Calculations on the reaction C2H2(g) → C2H2* (addition to dangling bonds; one C atom bonds to the bare site) at a bare C atom on otherwise H-covered diamond(001)-2×1 (adjacent C-H group, surface supercell of 1.01 nm²) with transition-state theory on rev-vdW-DF2//r2SCAN+rVV10 (remark: r2SCAN+rVV10 missed its lab check on barriers) yield a log10(rate/s⁻¹) per free site from the gas at 1 Torr, 700 °C of 3.4, a log10(rate/s⁻¹) per free site from the gas at 1 Torr, 900 °C of 3.5 and a log10(rate/s⁻¹) per free site from the gas at 1 Torr, 1100 °C of 3.5.